Calculations on alpha-GeTe with DFT-PBEsol yield an energy relative to the rock-salt phase of -8.70 meV atom⁻¹.

Calculations on PbSe (P6₃/mmc, #194) with DFT (LDA) (remark: doubtful: it includes the strain energy of another functional's geometry) yield an energy relative to the rock-salt phase of 145.0 meV atom⁻¹.